DFT results

Q: What does r2SCAN+rVV10 shifted to the HSE06 gap give for triclinic C10H8ClN3O2Zn (space group P-1, triclinic)?
A: The refractive index at long wavelengths is 1.81, the electronic permittivity is 3.26, the refractive index at 589 nm is 1.86, the birefringence at long wavelengths is 0.413, the birefringence at 589 nm is 0.490 and the Abbe number is 18.

Q: What does r2SCAN give for Sr2Ir3PdSn4 (space group P-4m2)?
A: The field gradient Vzz (Sr) is 2.05 ×10²¹ V/m², the field gradient's asymmetry (Sr) is 0.75, the quadrupole coupling size (Sr) is 15.1 MHz, the highest NQR line (Sr) is 2.41 MHz, the field gradient Vzz (Pd) is 8.60 ×10²¹ V/m² and the field gradient's asymmetry (Pd) is 0.00.